4H-silicon carbide in P6_3mc, carbon monovacancy, 4H polytype, charge +1, spin 1/2, on the quasi-cubic site of C, about Cs symmetry, nucleus: C with 4 Si at 1.86 to 1.89 Å, 3.74 Å from the atom with the most spin, mean of 2 alike by HSE06 hybrid DFT → ¹³C isotropic hyperfine parameter a_iso 13.5 MHz, axial component b of the carbon-13 hyperfine tensor (A∥ = a + 2b) 2.47 MHz, Voronoi atomic spin population ρ 0.025 electrons, s-orbital spin population in the atom's PAW sphere 0.002 electrons, local p-channel spin population (PAW-sphere projection) 0.011 electrons